{"formula": "AuBr", "sg": "P42/ncm", "xc": "r2SCAN+rVV10", "bulk modulus B0 [GPa]": 21}
{"formula": "BaF7W", "sg": "No. 14", "xc": "r2SCAN+U", "bulk modulus B0 [GPa]": 24}
{"formula": "AsCrRu", "sg": "No. 189", "xc": "r2SCAN", "bulk modulus B0 [GPa]": 176}
{"formula": "AgGeO5Sb", "sg": "No. 15", "xc": "r2SCAN", "bulk modulus B0 [GPa]": 117}
{"formula": "La2P4PdRh3", "sg": "No. 115", "xc": "r2SCAN", "bulk modulus B0 [GPa]": 153}
{"formula": "fluorite-type strontium chloride", "sg": "No. 225", "expt.": "bulk modulus = 32.83 GPa (fluorite, 300 K, isothermal, from single-crystal constants, pulse ultrasonic elastic constants)", "xc": "r2SCAN+rVV10", "bulk modulus B0 [GPa]": 40}
{"formula": "C24H22N4O6", "sg": "P-1", "xc": "r2SCAN+rVV10", "bulk modulus B0 [GPa]": 17}
{"formula": "AlCaGePt2", "sg": "No. 129", "xc": "r2SCAN", "bulk modulus B0 [GPa]": 112}
{"formula": "F5FeY", "sg": "No. 15", "xc": "r2SCAN+U", "bulk modulus B0 [GPa]": 93}
{"formula": "Fe2Ni8Ir", "sg": "C2/m", "xc": "r2SCAN", "bulk modulus B0 [GPa]": 221}
{"formula": "Mn2TiGe", "sg": "Fm-3m", "xc": "r2SCAN", "bulk modulus B0 [GPa]": 95}
{"formula": "Ba2ZnGe", "sg": "P21/m", "xc": "r2SCAN", "bulk modulus B0 [GPa]": 23}
{"formula": "AgB4FO6", "sg": "No. 5", "xc": "r2SCAN", "bulk modulus B0 [GPa]": 40}
{"formula": "AsLa6P2Se3", "sg": "No. 12", "xc": "r2SCAN+rVV10", "bulk modulus B0 [GPa]": 76}
{"formula": "Co2Mg5Y4", "sg": "No. 10", "xc": "r2SCAN", "bulk modulus B0 [GPa]": 43}
{"formula": "LaMgPd", "sg": "P-62m", "xc": "r2SCAN", "bulk modulus B0 [GPa]": 63}
{"formula": "Ba2S3Sb", "sg": "No. 71", "xc": "r2SCAN+rVV10", "bulk modulus B0 [GPa]": 46}
{"formula": "Sc6SeTe2", "sg": "No. 12", "xc": "r2SCAN", "bulk modulus B0 [GPa]": 74}
{"formula": "F2MoO", "sg": "No. 71", "xc": "r2SCAN+U+rVV10", "bulk modulus B0 [GPa]": 80}
{"formula": "AgAuO2", "sg": "No. 14", "xc": "r2SCAN", "bulk modulus B0 [GPa]": 79}
{"formula": "Ba2GaGe4Mg3", "sg": "No. 115", "xc": "r2SCAN", "bulk modulus B0 [GPa]": 49}
{"formula": "C22H32N2NiO10", "sg": "P1", "xc": "r2SCAN+rVV10", "bulk modulus B0 [GPa]": 19}
{"formula": "Mo4V5Zn", "sg": "No. 123", "xc": "r2SCAN", "bulk modulus B0 [GPa]": 198}
{"formula": "HfInPd", "sg": "No. 190", "xc": "r2SCAN", "bulk modulus B0 [GPa]": 142}